Calculated properties

| Crystal | Symmetry | Case | Method | Result |
|---|---|---|---|---|
| CuPt-type PtAg | - | - | DFT-r2SCAN | bulk modulus 181 GPa |
| beryllium phosphorus nitride | No. 122 | temperature: 300, grain: 20 | Boltzmann equation in r2SCAN | mean lattice thermal conductivity at 300 K by the Boltzmann equation in r2SCAN 150.99 W/(m K); lattice thermal conductivity in its worst direction at 300 K by the Boltzmann equation in r2SCAN 149.94 W/(m K); ratio of the best direction's lattice thermal conductivity to the worst's at 300 K by the Boltzmann equation in r2SCAN 1.02; mean width of the phonons, as a share of their frequency, at 300 K by the Boltzmann equation in r2SCAN 0.16 %; share of the lattice thermal conductivity that is tunnelling between modes at 300 K by the Boltzmann equation in r2SCAN 0.47 %; mean lattice thermal conductivity in r2SCAN at 300 K in grains of 20 nm 19.6 W/(m K) |
| Ga₂Al₂Sb₃As (113) | No. 115 | - | DFT-r2SCAN | surface energy 0.75 J/m² |
| SnMoO₄ | No. 198 | - | DFT-r2SCAN | volume 16.4 Å³ per atom |